DFT results

1. Br2* ⟶ 2 Br* on TaSi2(10-12) with Si termination: harmonic transition-state theory on rev-vdW-DF2 (remark: this method missed its lab check on barriers; the saddle is mainly another motion than the bond's breaking; a reactant or product has no intact minimum) log10 of the backward rate constant in s⁻¹ (300 °C, per site at unit coverages) -13.4
2. dehydrogenation of Hacac* to acac* and H* over Rh(111), Hacac: acetylacetone (enol), acac: acetylacetonate: harmonic transition-state theory on RPBE//rev-vdW-DF2 log10 of the backward rate constant in s⁻¹ (300 °C, per site at unit coverages) 5.1, log10 of the reaction probability per collision from the gas (300 °C) -15.6